* N at the Σ7 (0001) twist grain boundary in hcp Ru, interstitial, 0.75 solute atoms per nm²: LAK + Landauer transport (remark: the same calculation in r2SCAN missed its lab check on pure metals' clean boundaries; the solute changed the boundary's structure; may not be converged) RA_doped − RA_clean -0.032 fΩ m², RA product 0.601 fΩ m², mean electron reflectivity 50.4 %, Landauer G/A 0.8394 ×10¹⁵ S/m²
* bcc Mo bicrystal containing interstitial H at an asymmetric Σ75 boundary, (3 -4 0)∥(2 -11 10), misoriented by 52.2°, rank 24 among 210 sites, lowest MLIP energy first, solute density 0.67 nm⁻²: PBEsol + Landauer transport (remark: the same calculation in r2SCAN missed its lab check on pure metals' clean boundaries) RA_doped − RA_clean 0.024 fΩ m², RA product 0.930 fΩ m², average reflection probability R for electrons incident from the (3 -4 0) grain 53.4 %, average reflection probability R for electrons incident from the (2 -11 10) grain 52.7 %, Landauer G/A 0.5707 ×10¹⁵ S/m²
* N at the Σ5 (210)[001] symmetric tilt grain boundary in fcc Cu, interstitial, 7.0 solute atoms per nm²: r2SCAN + Landauer transport (remark: this method missed its lab check on pure metals' clean boundaries) RA_doped − RA_clean 1.26 fΩ m², RA product 1.40 fΩ m², mean electron reflectivity 61.9 %, Landauer G/A 0.4418 ×10¹⁵ S/m²